Calculated properties

Calculations on an O atom (bonded to 2 In and 1 Zn; 3.10 Å from the defect) at an O vacancy holding one H (charge +1; as H on metal; the missing O was bonded to 2 In and 2 Zn; nearest metals Zn at 1.9 Å, In at 2.2 Å, In at 2.4 Å, Zn at 2.7 Å and Zn at 3.6 Å) in amorphous In-Zn-O with In:Zn = 1:5 with r2SCAN meta-GGA (remark: not checked against measurements; a learned potential made the glass; without the cell's charged background, about 0.2 eV higher per unit of positive charge; with the core hole its sign may differ) yield an initial-state O 1s core-level binding energy shift relative to the O average in the defect-free film of -0.31 eV and an initial-state contribution to the O 1s binding energy shift, referenced to the same atom with no defect present of 0.16 eV. Calculations on an O atom (bonded to 4 Zn; 3.90 Å from the defect) at interstitial H (charge -1; as H on metal; nearest metals Zn at 1.7 Å, Zn at 1.7 Å, Zn at 2.6 Å, Zn at 2.7 Å and Zn at 2.9 Å) in amorphous In-Zn oxide (In:Zn = 1:2) with r2SCAN meta-GGA (remark: not checked against measurements; a learned potential made the glass; usually not the lowest form at this charge; includes a lasting rearrangement of the glass; without the cell's charged background, about 0.2 eV higher per unit of positive charge; with the core hole its sign may differ) yield an initial-state O 1s core-level binding energy shift relative to the O average in the defect-free film of 0.31 eV and an initial-state contribution to the O 1s binding energy shift, referenced to the same atom with no defect present of -0.03 eV. With r2SCAN meta-GGA, we obtain for an O atom (bonded to 2 In, 1 Ga and 1 Zn; to 2 In and 1 Ga without the defect; 2.63 Å from the defect) at an O vacancy holding two H (charge 0; as two H on metals; the missing O was bonded to 2 In and 2 Zn; nearest metals In at 2.0 Å, Zn at 2.0 Å, Zn at 2.2 Å, In at 2.7 Å and Ga at 3.3 Å) in a-InGaZnO<sub>4</sub> (cooling rate 3 K/ps) (remark: not checked against measurements; a learned potential made the glass; with the core hole its sign may differ) an initial-state O 1s core-level binding energy shift relative to the O average in the defect-free film of 0.02 eV and an initial-state contribution to the O 1s binding energy shift, referenced to the same atom with no defect present of -0.05 eV. Calculations on an O atom (bonded to 2 Ga and 1 Zn; 2.41 Å from the defect) at an O vacancy holding two H (charge +2; as one H on metal and a hydroxyl; the missing O was bonded to 3 Ga; nearest metals Ga at 1.9 Å, Ga at 2.0 Å, Ga at 2.1 Å, Zn at 3.0 Å and Ga at 3.1 Å) in amorphous Ga-Zn oxide (Ga:Zn = 5:1) with r2SCAN meta-GGA (remark: not checked against measurements; a learned potential made the glass; without the cell's charged background, about 0.2 eV higher per unit of positive charge; with the core hole its sign may differ) yield an initial-state O 1s core-level binding energy shift relative to the O average in the defect-free film of -0.01 eV and an initial-state contribution to the O 1s binding energy shift, referenced to the same atom with no defect present of 0.26 eV. Calculations on an O atom (bonded to 3 In; 2.18 Å from the defect) at interstitial H (charge -1; as a hydroxyl; nearest metals In at 2.6 Å, In at 2.7 Å, In at 2.7 Å, In at 2.9 Å and In at 3.5 Å) in amorphous In2O3 with r2SCAN meta-GGA (remark: not checked against measurements; a learned potential made the glass; it may ionize in a larger cell; metals trap two of the electrons, and in HSE06 such forms are almost never as stable as charge +1; includes a lasting rearrangement of the glass; without the cell's charged background, about 0.2 eV higher per unit of positive charge; with the core hole its sign may differ) yield an initial-state O 1s core-level binding energy shift relative to the O average in the defect-free film of -0.18 eV and an initial-state contribution to the O 1s binding energy shift, referenced to the same atom with no defect present of -0.15 eV. Calculations on an O atom (bonded to 2 Ga and 2 Zn; 2.92 Å from the defect) at an O vacancy holding two H (charge +2; as one H on metal and a hydroxyl; the missing O was bonded to 3 Ga and 1 Zn; nearest metals Ga at 1.8 Å, Ga at 2.0 Å, Ga at 2.4 Å, Zn at 2.7 Å and Ga at 3.5 Å) in amorphous 1:4:1 indium-gallium-zinc oxide with r2SCAN meta-GGA (remark: not checked against measurements; a learned potential made the glass; without the cell's charged background, about 0.2 eV higher per unit of positive charge; with the core hole its sign may differ) yield an initial-state O 1s core-level binding energy shift relative to the O average in the defect-free film of -0.04 eV and an initial-state contribution to the O 1s binding energy shift, referenced to the same atom with no defect present of -0.25 eV. With r2SCAN meta-GGA, we obtain for an O atom (neighbours Zn at 1.97 Å (which has 5 O), Ga at 1.97 Å (4 O), In at 2.19 Å (3 O), In at 2.22 Å (6 O); 3.6 Å from the defect) at an O vacancy (charge 0; the missing O was bonded to 3 In; nearest metals In at 1.5 Å, In at 2.3 Å, In at 2.8 Å, In at 3.8 Å and In at 3.9 Å) in amorphous 4:1:1 indium-gallium-zinc oxide (remark: not checked against measurements; a learned potential made the glass; includes a lasting rearrangement of the glass; with the core hole its sign may differ) an initial-state O 1s core-level binding energy shift relative to the O average in the defect-free film of 0.00 eV and an initial-state contribution to the O 1s binding energy shift, referenced to the same atom with no defect present of 0.56 eV. Calculations on an O atom (bonded to 4 Zn; 2.90 Å from the defect) at an O vacancy holding one H (charge +1; as H on metal; the missing O was bonded to 1 Ga and 2 Zn; nearest metals Zn at 1.8 Å, Ga at 1.8 Å, Ga at 2.8 Å, Zn at 2.9 Å and Zn at 3.4 Å) in amorphous 1:3:6 indium-gallium-zinc oxide with r2SCAN meta-GGA (remark: not checked against measurements; a learned potential made the glass; without the cell's charged background, about 0.2 eV higher per unit of positive charge; with the core hole its sign may differ) yield an initial-state O 1s core-level binding energy shift relative to the O average in the defect-free film of 0.13 eV and an initial-state contribution to the O 1s binding energy shift, referenced to the same atom with no defect present of 0.13 eV. Calculations on an O atom (bonded to 1 In, 1 Ga and 1 Zn; 3.07 Å from the defect) at an O vacancy (charge 0; the missing O was bonded to 2 In and 1 Ga; nearest metals In at 1.6 Å, Ga at 1.7 Å, In at 2.2 Å, In at 3.1 Å and Zn at 3.5 Å) in amorphous In-Ga-Zn oxide (In:Ga:Zn = 3:1:1) with r2SCAN meta-GGA (remark: not checked against measurements; a learned potential made the glass; with the core hole its sign may differ) yield an initial-state O 1s core-level binding energy shift relative to the O average in the defect-free film of -0.19 eV and an initial-state contribution to the O 1s binding energy shift, referenced to the same atom with no defect present of -0.07 eV. Calculations on an O atom (bonded to 1 In and 3 Zn; 3.44 Å from the defect) at an O vacancy (charge +2; the missing O was bonded to 4 In; nearest metals In at 2.4 Å, In at 2.5 Å, In at 2.5 Å, In at 2.7 Å and Zn at 3.5 Å) in amorphous In-Zn-O with In:Zn = 2:1 with r2SCAN meta-GGA (remark: not checked against measurements; a learned potential made the glass; without the cell's charged background, about 0.2 eV higher per unit of positive charge; with the core hole its sign may differ) yield an initial-state O 1s core-level binding energy shift relative to the O average in the defect-free film of 0.46 eV and an initial-state contribution to the O 1s binding energy shift, referenced to the same atom with no defect present of 0.40 eV. Calculations on an O atom (bonded to 1 In and 2 Ga; to 2 In and 2 Ga without the defect; 3.79 Å from the defect) at an O vacancy holding one H (charge -1; as H on metal; the missing O was bonded to 3 Ga; nearest metals Ga at 2.0 Å, Ga at 2.0 Å, Ga at 2.6 Å, In at 3.2 Å and Ga at 3.3 Å) in amorphous In-Ga-O with In:Ga = 1:2 with r2SCAN meta-GGA (remark: not checked against measurements; a learned potential made the glass; metals trap two of the electrons, and in HSE06 such forms are almost never as stable as charge +1; without the cell's charged background, about 0.2 eV higher per unit of positive charge; with the core hole its sign may differ) yield an initial-state O 1s core-level binding energy shift relative to the O average in the defect-free film of -0.48 eV and an initial-state contribution to the O 1s binding energy shift, referenced to the same atom with no defect present of -0.06 eV. With r2SCAN meta-GGA, we obtain for an O atom (bonded to 1 In, 1 Ga and 1 Zn; 2.87 Å from the defect) at an O vacancy (charge 0; the missing O was bonded to 2 In, 1 Ga and 1 Zn; nearest metals In at 2.3 Å, In at 2.4 Å, Zn at 2.5 Å, Ga at 3.0 Å and Zn at 3.2 Å) in amorphous In-Ga-Zn oxide (In:Ga:Zn = 2:1:3) (remark: not checked against measurements; a learned potential made the glass; with the core hole its sign may differ) an initial-state O 1s core-level binding energy shift relative to the O average in the defect-free film of -0.18 eV and an initial-state contribution to the O 1s binding energy shift, referenced to the same atom with no defect present of -0.04 eV.